{"compound": "Al1 Mo1 Ni1 Ta1", "space_group": "F-43m, no. 216", "system": "+0.75% [001] uniaxial strain", "method": "EAM (force field)", "volume per atom [Å³ per atom]": 15.7}